First-principles data

r²SCAN predicts that a neutral missing Bi atom (VBi) (8-fold site) in Bi$_{3}$O$_{4}$Br (P4/mmm) (32-atom host supercell) has an average nearest-neighbor outward relaxation at the defect site of 0.172 Å and a maximum atomic displacement in the host lattice of 0.203 Å. vdW-DF-cx gives Ti$_{2}$MoCr$_{3}$ (P4/mmm) an electronic DOS in a window of about ±0.4 eV centered on the Fermi energy of 1.322 states/eV per atom. GGA-PBEsol predicts that a (11$\bar{2}$0)-oriented CoPt surface (R3m) (5.3-Å-thick slab) has a net magnetic moment μ of 1.08 μB/atom. r2SCAN+rVV10 gives a (11$\bar{2}$0)-oriented NiCuAl$_{3}$ surface (R3m) (5.5-Å-thick slab) a surface energy per unit area of 1.62 J/m^2. r2SCAN+D3(BJ)-ATM gives a (11$\bar{2}$0)-oriented Mg$_{4}$Pd$_{3}$Au surface (R$\bar{3}$m) (11.2-Å-thick slab) an E$_{vac}$ − E$_{F}$ of 4.12 eV. r²SCAN gives neutral interstitial He (He$_{\mathrm{i}}$) in Ti$_{2}$VB$_{2}$ (P4/mbm) (30-atom host supercell) an electronic DOS in a window of about ±0.4 eV centered on the Fermi energy of 0.756 states/eV per atom. r2SCAN+rVV10 predicts that LaCuO$_{3}$ (Ama2) (remark: doubtful) has an effective mass of electrons of 2.59 mₑ. r²SCAN predicts that a Cu substitutional on Ru (CuRu) in MoRu$_{4}$Al$_{3}$ (I4/mmm) (substituted fraction x = 1/16) has an electronic DOS in a window of about ±0.4 eV centered on the Fermi energy of 0.298 states/eV per atom. r²SCAN gives Ru substituting for Mg in chalcopyrite MgSiAs2 (I-42d) (1 in 10) a cell parameter a of 5.889 Å, a c-axis length of 10.68 Å, an average distance from the dopant site to its 4 nearest neighbors of 2.446 Å and a relative variation of the volume per atom of -0.961 %. HSE predicts that a (11$\bar{2}$0)-oriented IrCo$_{3}$Ni$_{2}$ surface (P3m1) (7.7-Å-thick slab) (remark: doubtful: the run may have ended in a false, metastable or unconverged electronic or spin state) has a net magnetic moment μ of 1.36 μB/atom. HSE predicts that a (111)-oriented Rb$_{2}$PoBr$_{6}$ surface (Fm$\bar{3}$m) (18.7-Å-thick slab) has a mean distance to the closest neighbouring atom of 2.987 Å, a distance between the top and bottom atomic planes of the slab of 15.99 Å and a smallest interatomic separation of 2.740 Å. r2SCAN+D3(BJ) predicts that a 2D slab of Ta$_{3}$WSe$_{8}$ (Cm) (thickness of 2 layers) has a cleaving energy of 0.49 J/m^2.